Computed values

With DFT-r2SCAN, we obtain for a Zn atom (bonded to 5 O; 2.44 Å from the defect) at interstitial H (charge -1; as a hydroxyl; nearest metals Zn at 2.3 Å, Zn at 2.4 Å, In at 2.6 Å, Ga at 2.6 Å and Ga at 2.7 Å) in a-In–Ga–Zn–O with cation ratio In:Ga:Zn = 2:3:1 (remark: not checked against measurements; a learned potential made the glass; metals trap two of the electrons, and in HSE06 such forms are almost never as stable as charge +1; includes a lasting rearrangement of the glass; without the cell's charged background, about 0.2 eV higher per unit of positive charge; with the core hole its sign may differ) an initial-state Zn 1s core-level shift (CLS) from the mean Zn binding energy in the defect-free film of 0.18 eV and an initial-state ΔBE(Zn 1s) vs. the same atom without the defect of 0.17 eV.
With DFT-r2SCAN, we obtain for a Zn atom (bonded to 4 O; 3.36 Å from the defect) at an O vacancy (charge 0; the missing O was bonded to 2 Ga and 1 Zn; nearest metals Zn at 1.5 Å, Ga at 1.9 Å, Ga at 2.4 Å, Zn at 3.2 Å and Zn at 3.4 Å) in amorphous oxide of Ga and Zn in the atomic ratio 1:2 (remark: not checked against measurements; a learned potential made the glass; with the core hole its sign may differ) an initial-state Zn 1s core-level shift (CLS) from the mean Zn binding energy in the defect-free film of -0.07 eV and an initial-state ΔBE(Zn 1s) vs. the same atom without the defect of 0.06 eV.
With DFT-r2SCAN, we obtain for a Zn atom (bonded to 4 O; 3.65 Å from the defect) at an O vacancy holding one H (charge +1; as H on metal; the missing O was bonded to 1 Ga and 2 Zn; nearest metals Zn at 1.7 Å, Zn at 2.0 Å, Ga at 2.9 Å, Ga at 3.0 Å and Ga at 3.4 Å) in amorphous oxide of Ga and Zn in the atomic ratio 1:1 (remark: not checked against measurements; a learned potential made the glass; without the cell's charged background, about 0.2 eV higher per unit of positive charge; with the core hole its sign may differ) an initial-state Zn 1s core-level shift (CLS) from the mean Zn binding energy in the defect-free film of -0.01 eV and an initial-state ΔBE(Zn 1s) vs. the same atom without the defect of -0.05 eV.
Calculations on a Zn atom (neighbours O at 1.96, 1.98, 1.98 and 2.09 Å; nearest metal Zn at 2.71 Å; 2.54 Å from the defect) at an O vacancy (charge +2; the missing O was bonded to 2 Ga and 2 Zn; nearest metals Zn at 2.1 Å, Ga at 2.5 Å, Zn at 2.5 Å, Ga at 3.3 Å and Ga at 3.3 Å) in a-In–Ga–Zn–O with cation ratio In:Ga:Zn = 1:3:6 with DFT-r2SCAN (remark: not checked against measurements; a learned potential made the glass; includes a lasting rearrangement of the glass; without the cell's charged background, about 0.2 eV higher per unit of positive charge; with the core hole its sign may differ) yield an initial-state Zn 1s core-level shift (CLS) from the mean Zn binding energy in the defect-free film of 0.75 eV and an initial-state ΔBE(Zn 1s) vs. the same atom without the defect of 0.78 eV.
Calculations on a Zn atom (bonded to 4 O; 3.51 Å from the defect) at an O vacancy with one H 2.5 Å away (charge -1; as H on metal; the missing O was bonded to 2 In, 1 Ga and 1 Zn; the metals nearest to the vacant site are In at 1.8 Å, In at 1.9 Å, In at 2.7 Å, In at 3.3 Å and Ga at 3.6 Å) in amorphous In-Ga-Zn oxide (In:Ga:Zn = 5:1:3) with DFT-r2SCAN (remark: not checked against measurements; a learned potential made the glass; it may ionize in a larger cell; metals trap two of the electrons, and in HSE06 such forms are almost never as stable as charge +1; without the cell's charged background, about 0.2 eV higher per unit of positive charge; with the core hole its sign may differ) yield an initial-state Zn 1s core-level shift (CLS) from the mean Zn binding energy in the defect-free film of 0.14 eV and an initial-state ΔBE(Zn 1s) vs. the same atom without the defect of 0.05 eV.
Calculations on a Zn atom (bonded to 5 O; 3.40 Å from the defect) at interstitial H (charge -1; as H on metal; nearest metals Zn at 1.6 Å, Zn at 1.7 Å, In at 3.1 Å, In at 3.4 Å and Zn at 3.4 Å) in a-In–Ga–Zn–O with cation ratio In:Ga:Zn = 5:1:6 with DFT-r2SCAN (remark: not checked against measurements; a learned potential made the glass; usually not the lowest form at this charge; includes a lasting rearrangement of the glass; without the cell's charged background, about 0.2 eV higher per unit of positive charge; with the core hole its sign may differ) yield an initial-state Zn 1s core-level shift (CLS) from the mean Zn binding energy in the defect-free film of -0.62 eV and an initial-state ΔBE(Zn 1s) vs. the same atom without the defect of 0.07 eV.
With DFT-r2SCAN, we obtain for a Zn atom (with a share of the trapped electrons; neighbours O at 1.79, 1.83 and 2.50 Å; nearest metal Zn at 2.81 Å; 2.21 Å from the defect) at an O vacancy (charge 0; the missing O was bonded to 1 Ga and 2 Zn; nearest metals Ga at 1.5 Å, Zn at 1.5 Å, Zn at 2.2 Å, Zn at 3.2 Å and Zn at 3.6 Å) in amorphous Ga-Zn oxide (Ga:Zn = 1:5) (remark: not checked against measurements; a learned potential made the glass; with the core hole its sign may differ) an initial-state Zn 1s core-level shift (CLS) from the mean Zn binding energy in the defect-free film of 1.26 eV and an initial-state ΔBE(Zn 1s) vs. the same atom without the defect of 1.41 eV.
Calculations on a Zn atom (bonded to 4 O; 2.93 Å from the defect) at an O vacancy holding one H (charge +1; as H on metal; the missing O was bonded to 1 Ga and 2 Zn; nearest metals Ga at 1.8 Å, Zn at 1.9 Å, Zn at 2.1 Å, Zn at 2.9 Å and Ga at 3.3 Å) in amorphous In-Ga-Zn oxide (In:Ga:Zn = 2:1:3) with DFT-r2SCAN (remark: not checked against measurements; a learned potential made the glass; without the cell's charged background, about 0.2 eV higher per unit of positive charge; with the core hole its sign may differ) yield an initial-state Zn 1s core-level shift (CLS) from the mean Zn binding energy in the defect-free film of 0.24 eV and an initial-state ΔBE(Zn 1s) vs. the same atom without the defect of 0.03 eV.
Calculations on a Zn atom (bonded to 4 O; 2.98 Å from the defect) at an O vacancy (charge 0; the missing O was bonded to 2 In and 2 Zn; nearest metals In at 1.5 Å, In at 2.0 Å, Zn at 2.5 Å, Zn at 2.9 Å and Zn at 3.0 Å) in amorphous oxide of In and Zn in the atomic ratio 1:3 with DFT-r2SCAN (remark: not checked against measurements; a learned potential made the glass; includes a lasting rearrangement of the glass; with the core hole its sign may differ) yield an initial-state Zn 1s core-level shift (CLS) from the mean Zn binding energy in the defect-free film of 0.93 eV and an initial-state ΔBE(Zn 1s) vs. the same atom without the defect of 0.55 eV.
Calculations on a Zn atom (bonded to 4 O; 2.54 Å from the defect) at an O vacancy with one H 2.2 Å away (charge -1; as H on metal; the missing O was bonded to 4 Zn; the metals nearest to the vacant site are Zn at 1.6 Å, Zn at 1.6 Å, Zn at 1.9 Å, Zn at 2.3 Å and Zn at 3.4 Å) in amorphous In-Zn oxide (In:Zn = 1:5) with DFT-r2SCAN (remark: not checked against measurements; a learned potential made the glass; it may ionize in a larger cell; metals trap two of the electrons, and in HSE06 such forms are almost never as stable as charge +1; without the cell's charged background, about 0.2 eV higher per unit of positive charge; with the core hole its sign may differ) yield an initial-state Zn 1s core-level shift (CLS) from the mean Zn binding energy in the defect-free film of 0.01 eV and an initial-state ΔBE(Zn 1s) vs. the same atom without the defect of -0.08 eV.
Calculations on a Zn atom (bonded to 4 O; 3.61 Å from the defect) at an O vacancy (charge +2; the missing O was bonded to 3 In and 1 Zn; nearest metals Zn at 2.0 Å, In at 2.2 Å, In at 2.6 Å, Zn at 2.8 Å and In at 3.2 Å) in a-In–Ga–Zn–O with cation ratio In:Ga:Zn = 2:1:2 with DFT-r2SCAN (remark: not checked against measurements; a learned potential made the glass; without the cell's charged background, about 0.2 eV higher per unit of positive charge; with the core hole its sign may differ) yield an initial-state Zn 1s core-level shift (CLS) from the mean Zn binding energy in the defect-free film of -0.58 eV and an initial-state ΔBE(Zn 1s) vs. the same atom without the defect of -0.18 eV.
Calculations on a Zn atom (bonded to 3 O and 1 H; to 4 O without the defect; 1.71 Å from the defect) at an O vacancy holding one H (charge +1; as H on metal; the missing O was bonded to 1 In and 2 Zn; nearest metals Zn at 1.8 Å, Zn at 1.9 Å, In at 2.4 Å, In at 3.4 Å and Zn at 3.5 Å) in amorphous oxide of In and Zn in the atomic ratio 1:1 with DFT-r2SCAN (remark: not checked against measurements; a learned potential made the glass; without the cell's charged background, about 0.2 eV higher per unit of positive charge; with the core hole its sign may differ) yield an initial-state Zn 1s core-level shift (CLS) from the mean Zn binding energy in the defect-free film of 0.55 eV and an initial-state ΔBE(Zn 1s) vs. the same atom without the defect of 0.83 eV.